First-principles data

According to HSE, an interstitial Fe atom (Fe_i) in α-quartz silicon(IV) oxide (total magnetic moment 3 μB for q = -1 and 2 μB for q = -2, metastable configuration at q = -2) (remark: one vibration describes it poorly; such values missed their lab check) has a Huang Rhys factor (charge -1, from the geometry of charge -2) of 34, an effective phonon energy (charge -1, along the -1/-2 configuration coordinate) of 31 meV, an effective phonon energy (charge -2, along the -1/-2 configuration coordinate) of 29 meV and an emission width at 0 K (hole capture at charge -2) of 0.50 eV.

At the DD-r2SCAN level, an interstitial N atom (N_i) in monoclinic hafnium(IV) oxide (No. 14) (net magnetization 0 μB (q = -1), 1 μB (q = -2)) (remark: a lower electronic state was found; one charge is never the lowest (negative U); one vibration describes it poorly; such values missed their lab check) shows a Huang Rhys factor (charge -1, from the geometry of charge -2) of 93, an effective phonon energy (charge -1, along the -1/-2 configuration coordinate) of 32 meV and an effective phonon energy (charge -2, along the -1/-2 configuration coordinate) of 31 meV.